{"formula": "gaseous B(vinyl)2", "case": "name: divinylboron", "xc": "G0W0@ωB97X-D3(BJ)//ωB97X-D3(BJ)", "remark": "not checked against measurements", "electron binding energy of occupied level 13, numbered downward from the highest with degenerate levels taken together [eV]": 20.0, "electron binding energy of occupied level 14, numbered downward from the highest with degenerate levels taken together [eV]": 24.2}